Calculated properties

SnGeTe2 in P21/m was studied in AMSET without the carriers' screening of phonons (r²SCAN's bands fitted to HSE06's, with spin-orbit coupling), where its relative contribution of polar optical phonons to electron scattering in the pure crystal at 300 K equals 78 %, its thermoelectric power factor (PF) anisotropy ratio, best/worst axis, with electron doping optimised for the best axis (AMSET, T = 300 K) equals 17.9, its AMSET power factor at 300 K and optimal electron doping along the most favourable axis equals 51.4 μW/(cm K²), its n-type electrical conductivity from AMSET at a carrier density of 10¹⁹ cm⁻³ and T = 300 K equals 371 S/cm and its electron mobility at n = 10¹⁹ cm⁻³ and 300 K (AMSET) equals 231 cm² V⁻¹ s⁻¹.